Calculated properties

With r2SCAN ΔSCF on r2SCAN+rVV10 geometries, we obtain for a Cl atom (bonded to Mo) of intact adsorbed MoCl5 on structurally distorted (100)-oriented cubic TaN with a bare surface (adsorbed at a surface density of 0.65 × 10¹⁴ per cm²) (remark: its lab check passed, but had no case like this; the thin slab distorts; the surface is metastable, as it has a lower form; may be in another magnetic state; the slab is probably too thin, so it may be 0.4 eV off) a BE(Cl 2p3/2) relative to the Fermi edge with single-line experimental calibration of 197.32 eV.
Calculations on a Cl atom (in AlCl2; bonded to Al) of the adsorbed product of the step O-H* + AlCl3 → O-AlCl2* + HCl on amorphous HfO2 surface at a coverage of 6.7 OH per nm² (adsorbed at a surface density of 0.84 × 10¹⁴ per cm²) with r2SCAN ΔSCF on r2SCAN+rVV10 geometries (remark: its lab check passed, but had no case like this; one small patch, and a learned potential made the glass; the product may have lower forms) yield a Cl 2p3/2 core-level binding energy (CLBE, from the surface's pre-adsorption vacuum level, aligned to one measured peak) of 203.49 eV.
With r2SCAN ΔSCF on r2SCAN+rVV10 geometries, we obtain for a Cl atom (bonded to Ti of the surface) of the adsorbed product of the step TaCl5 → TaCl4* + Cl* on clean TiN(100) (adsorbed at a surface density of 0.86 × 10¹⁴ per cm²) (remark: its lab check passed, but had no case like this; the product may have lower forms) a BE(Cl 2p3/2) relative to the Fermi edge with single-line experimental calibration of 197.92 eV.
Calculations on a Cl atom (bonded to Zr; one of 4 alike) of intact adsorbed ZrCl4 on silicon (100) surface in the 2×1 reconstruction with one fluorine atom bonded to each dimer atom (adsorbed at a surface density of 0.85 × 10¹⁴ per cm²) with PBEsol ΔSCF on r2SCAN+rVV10 geometries (remark: its lab check passed, but had no case like this; at best metastable, as a reacted form is lower) yield a Cl 2p3/2 core-level binding energy (CLBE, from the surface's pre-adsorption vacuum level, aligned to one measured peak) of 204.85 eV.
Calculations on a Cl atom (bonded to Hf) of intact adsorbed HfCl4 on bare alpha-Al2O3 (1-102) (adsorbed at a surface density of 0.82 × 10¹⁴ per cm²) with HSE06 ΔSCF on r2SCAN+rVV10 geometries (remark: its lab check passed, but had no case like this) yield a Cl 2p3/2 core-level binding energy (CLBE, from the surface's pre-adsorption vacuum level, aligned to one measured peak) of 203.45 eV.
With PBEsol ΔSCF on r2SCAN+rVV10 geometries, we obtain for a Cl atom (bonded to 3 Pt of the surface) of reacted Si2Cl6 (split into Cl3Si (on Pt), Cl2Si (on Pt) and Cl (on Pt)) on bare Pt(111) (coverage 0.94 per nm²) (remark: its lab check passed, but had no case like this; other products may be lower) a BE(Cl 2p3/2) relative to the Fermi edge with single-line experimental calibration of 198.48 eV.
Calculations on a Cl atom (bonded to P; one of 3 alike) of intact adsorbed PCl3 on Ru(0001) with 1 ML of H in fcc sites (adsorbed at a surface density of 0.99 × 10¹⁴ per cm²) with r2SCAN ΔSCF on r2SCAN+rVV10 geometries (remark: its lab check passed, but had no case like this) yield a BE(Cl 2p3/2) relative to the Fermi edge with single-line experimental calibration of 199.40 eV.
Calculations on a Cl atom (in Cl3Ti; bonded to Ti) of the adsorbed product of the step TiCl4 → TiCl3* + Cl* on clean Ir(111) (adsorbed at a surface density of 0.98 × 10¹⁴ per cm²) with RPBE ΔSCF on r2SCAN+rVV10 geometries (remark: its lab check passed, but had no case like this; the product may have lower forms) yield a BE(Cl 2p3/2) relative to the Fermi edge with single-line experimental calibration of 198.15 eV.